## TaON (space group Pca21)
r²SCAN results
elastic shear modulus: 130 GPa
Young's modulus: 338 GPa